First-principles data

DFT-LDA gives a (110) superlattice of perovskite SrTiO3 and BaZrO3 (2 and 2 cation planes in turn, stress-free) (remark: not checked against measurements) a formation energy relative to 0.5 perovskite SrTiO3 + 0.5 perovskite BaZrO3 of 143.4 meV per formula unit.